compound	symmetry	case	theory	remark	result
gaseous AlCl3(OH2)	-	name: aquatrichloroaluminium	ωB97M-V//ωB97X-D3(BJ)	-	Cl 3p character of the added electron's orbital in the dissociated anion 66 %; O 2p character of the added electron's orbital in the dissociated anion 33 %; RMS orbital radius r_rms of the additional electron in the fragmented negative ion 2.2 Å
C54 TiSi2(001) with one adsorbed N atom per cell	-	157 Å² surface cell, with a the shortest axis and c the longest	r²SCAN	the bare face reconstructs in this cell	average Si–N bond length between deposited atoms and the substrate 1.75 Å; average Ti–N bond length between deposited atoms and the substrate 2.39 Å
Ta3AlC2	P63/mmc	r2SCAN structure	r2SCAN + spin-orbit coupling	-	ρλ along the a axis at constant λ 111 ×10⁻¹⁶ Ω m²; product of bulk resistivity and electron mean free path for current along c, with constant mean free path 131 ×10⁻¹⁶ Ω m²; constant-mean-free-path ρλ (harmonic mean over the three principal axes) 117 ×10⁻¹⁶ Ω m²
bond scission of adsorbed AlH3Cl that gives AlH2Cl* and H* on molybdenum (110)	-	-	rev-vdW-DF2	this method puts whole depositions too far uphill; a bond is so stretched that an adsorbate may be little more than its pieces	reaction energy with each species adsorbed separately -0.53 eV
the gas-phase reaction SiH2I2 + H2O → SiHI2(OH) + H2	-	-	ωB97M-V//PBE0-D3(BJ)	not checked against measurements; the barrier from the reactants' complex may be much higher	single-step enthalpy barrier at 298 K from separated reactants 134.5 kJ mol⁻¹; GTS − ΣG(separated reactants) at 298 K and 1 bar, one step 177 kJ mol⁻¹; GTS − ΣG(separated reactants) at 500 K and 1 bar, one step 207 kJ mol⁻¹; GTS − ΣG(separated reactants) at 700 K and 1 bar, one step 236 kJ mol⁻¹
the aqueous equilibrium [Zr(OH)2(H2O)6]²⁺ + C2H2O4 ⇌ [Zr(C2O4)(H2O)6]²⁺ + 2 H2O	-	ligand, in any protonation state: oxalate	ωB97M-V/SMD//B3LYP-D4 with 12 explicit outer waters	not checked against measurements, and ωB97M-V/SMD's mean absolute error on binding constants is 1.8 log units	log_10 K (25 °C) 8.0; standard-state reaction Gibbs free energy (25 °C) -45.8 kJ mol⁻¹
bare monoclinic-phase HfO2 (-111) substrate	-	surface Hf atom (bonded to 6 O and H, and to C of the adsorbate; 0.8 Å below the adsorbate-free surface's top heavy atom) beside intact adsorbed GaEt3, 0.76 nm⁻² coverage	PBEsol ΔSCF on r2SCAN+rVV10 geometries	its lab check passed, but had no case like this; its calibration, in a metal, may not carry over; less sure for a transition metal in a compound	hafnium 4f7/2 ionisation energy referred to the adsorbate-free surface's vacuum level after calibration against a single measured line 21.26 eV
SiCl2 on a (2×2)-O overlayer at fcc hollows on Ir(111), θ_O = 1/4 ML	-	intact molecule, surface coverage 0.98 nm^-2	r2SCAN+rVV10	a bond of the surface opens	Bader charge on the adsorbate (net, positive for electron loss) 1.39 e; Δφ upon adsorption 0.12 eV
otherwise clean GaN(10-10)	-	band of the antisymmetric Ga-N stretch of NH bonded to three Ga (mixed with the skeletal bend at NH bonded to three Ga; one mode per cell) at the reacting site before the step H* + H* → H2(g) (at two bonded surface atoms (Ga-H and N-H)), 1.3 nm² cell	rev-vdW-DF2	-	⟨d⟩ of the stretching bonds 1.978 Å
neutral Tc atom interacting with a neutral Bi atom in vacuum	-	ΔE = E_pair − ΣE_atom, lowest electronic state identified	scalar-relativistic r2SCAN	not checked against measurements	interatomic potential at 0.4 Å 8058.5 eV; interatomic potential at 0.45 Å 5634.8 eV; interatomic potential at 0.5 Å 4057.4 eV; interatomic potential at 0.6 Å 2259.9 eV; interatomic potential at 0.7 Å 1314.3 eV; interatomic potential at 0.8 Å 780.6 eV
H2PO4⁻-assisted Si–O hydrolysis step in the aqueous etching of SiO2 (modeled by the Si(OSiH3)2(OH)-OSiH3 cluster)	-	explicit solvation by 3 further H2O, 1 mol dm⁻³ etchant, by an associative mechanism	PBE0-D3(BJ)/SMD//B3LYP-D4	this method missed its lab check	Gibbs free energy barrier at 25 °C (largest rise from the reactants or any preceding minimum) 62.2 kJ mol⁻¹; per-bond log10 TST rate (rate in s⁻¹) for 1 M etchant at T = 25 °C 1.9
amorphous SiO2 with 4.1 OH per nm²	-	C atom (in C12H31MoN4; bonded to N and 3 C; one of 2 alike) of reacted Mo(NtBu)2(NMe2)2 (turned into C12H31MoN4 (with H from the slab, on O)), coverage 0.34 per nm²	HSE06 ΔSCF on r2SCAN+rVV10 geometries	not checked against measurements; one small patch, and a learned potential made the glass; the surface is metastable, as it has a lower form; other products may be lower	core-level C 1s binding-energy shift (relative to C bonded to N and 3 C in gaseous Mo(NtBu)2(NMe2)2) 0.00 eV
amorphous indium gallium zinc oxide with an atomic ratio of In:Ga:Zn = 5:1:6	-	Zn atom (bonded to 4 O; 3.36 Å from the defect) at interstitial H (charge +1; as a hydroxyl; nearest metals Zn at 2.6 Å, Zn at 2.6 Å, In at 2.6 Å, Zn at 2.8 Å and Zn at 2.8 Å)	r²SCAN	such values missed their lab check; a learned potential made the glass; includes a lasting rearrangement of the glass	nuclear quadrupole coupling constant C_Q of ⁶⁷Zn -14.0 MHz; asymmetry parameter of the nuclear quadrupole interaction 0.59
an O vacancy in amorphous In-Zn oxide (In:Zn = 1:1)	-	-	r²SCAN	a learned potential made the glass; probably too shallow; leaves out levels buried in the valence band; some of its traps are shallow in r2SCAN, and may ionise in a larger cell	std. dev. over sites of the occupied defect KS level, charge 0 0.26 eV
interstitial Pb in amorphous InGaZnO4	-	charge: +2, configurational average over supercells	DD-PBE0 on r2SCAN geometries	not checked against measurements; a learned potential made the glass; a lower path may be missing	migration energy barrier to a distance of 10 Å, referenced to the lowest site 2.95 eV
3R-MoS2	-	As at the Mo position	HSE06	this method missed its lab check	(0/-) thermodynamic transition level above the valence band edge 0.14 eV; (0/-) thermodynamic transition level below the conduction band edge 1.20 eV